{"formula": "C12H24MgO2(001)", "sg": "#2", "case": "H2C-terminated, with 3 H beneath, from the bulk band edges", "xc": "r²SCAN+rVV10", "ionization energy [eV]": 3.91}